Ba2Ca7 in P-31m by SevenNet-l3i5 (machine-learned potential) => formation enthalpy 0.02 eV atom⁻¹
Pt4B in R-3m by vdW-DF3-opt2 (remark: doubtful: it includes the strain energy of another functional's geometry) => formation enthalpy -0.13 eV atom⁻¹
MoVPt2Se8 in P2 by r²SCAN+rVV10 (remark: doubtful) => formation enthalpy -0.53 eV atom⁻¹
Sb3As5Se12 in Pm by r²SCAN+D3(BJ) => formation enthalpy -0.16 eV atom⁻¹
PdV2S2Se4 in C2/m by optPBE-vdW (remark: doubtful: it includes the strain energy of another functional's geometry) => formation enthalpy -0.62 eV atom⁻¹
AgBSe2 in I-42d by r2SCAN => formation enthalpy -0.13 eV atom⁻¹
Mg5La2Y in I4/mmm by r²SCAN+SOC (remark: doubtful: it includes the strain energy of another functional's geometry) => formation enthalpy -0.10 eV atom⁻¹
Co2PdAu5Ni6 in C2 by PBEsol => formation enthalpy 0.10 eV atom⁻¹
Sr2Ir3Rh in R-3m by PBEsol => formation enthalpy -0.22 eV atom⁻¹
Al4PAs2Sb in I-4 by HSE06 => formation enthalpy -0.54 eV atom⁻¹
Hf2Ir in I4/mmm by MACE-MPA-0 (machine-learned potential) => formation enthalpy -0.66 eV atom⁻¹
Nb2Rh9Zn in P4/mmm by PBEsol => formation enthalpy -0.41 eV atom⁻¹
RbCaVI2Cl4 in C2 by PBEsol => formation enthalpy -1.64 eV atom⁻¹
Ti4InGeN2 in P-6m2 by PBEsol => formation enthalpy -1.29 eV atom⁻¹
La3Li3Bi2Sb2 in I-4 by PBEsol => formation enthalpy -0.84 eV atom⁻¹
Sc2BiSbTe6 in Pm by r²SCAN+rVV10 (remark: doubtful: it includes the strain energy of another functional's geometry) => formation enthalpy -0.80 eV atom⁻¹
Co6Ga2Al4ZnIn in C2/m by PBEsol => formation enthalpy -0.30 eV atom⁻¹
cubic La2O3 in Ia-3 by PBEsol+D3 => formation enthalpy -3.57 eV atom⁻¹; vs experiment: La2O3 (A-type, P-3m1): formation enthalpy -1793.7 kJ/mol (298 K)
La4Se3S5 in P1 by revTPSS (remark: doubtful: it includes the strain energy of another functional's geometry) => formation enthalpy -1.92 eV atom⁻¹
Hf2Ti2CrN4 in Cm by r2SCAN (remark: doubtful) => formation enthalpy -1.54 eV atom⁻¹
InSb3STe5 in Cm by LDA (remark: doubtful: it includes the strain energy of another functional's geometry) => formation enthalpy -0.16 eV atom⁻¹
NbMo2Se4Te2 in Cm by vdW-DF (remark: doubtful: it includes the strain energy of another functional's geometry) => formation enthalpy -0.44 eV atom⁻¹
PbTiO3 in C2/m by LDA (remark: doubtful: it includes the strain energy of another functional's geometry) => formation enthalpy -2.52 eV atom⁻¹; vs experiment: PbTiO3 (macedonite, P4mm): formation enthalpy -1198.7 kJ/mol, or -2.4847 eV/atom (298.15 K)
Bi2In2Sb2Te9 in Cm by rVV10 => formation enthalpy -0.19 eV atom⁻¹
Ca4Rh2Zn3 in C2/m by LDA (remark: doubtful: it includes the strain energy of another functional's geometry) => formation enthalpy -0.35 eV atom⁻¹
In3GaAl4Sb8 in Pm by HSE06 => formation enthalpy -0.24 eV atom⁻¹
ScMoB2 in Amm2 by r2SCAN => formation enthalpy -0.64 eV atom⁻¹
Co2Ni3Cu2Al7 in Amm2 by PET-OMat-S (machine-learned potential) => formation enthalpy -0.52 eV atom⁻¹
BaPt2Zn2 in I4/mmm by r2SCAN => formation enthalpy -0.70 eV atom⁻¹
Y4In5Se3 in C2/m by BLYP (remark: doubtful: it includes the strain energy of another functional's geometry) => formation enthalpy -0.85 eV atom⁻¹
Y3NbO7 in C2221 by WC (remark: doubtful: it includes the strain energy of another functional's geometry) => formation enthalpy -3.46 eV atom⁻¹
Na5BrI4 in I4/mmm by LDA (remark: doubtful: it includes the strain energy of another functional's geometry) => formation enthalpy -1.62 eV atom⁻¹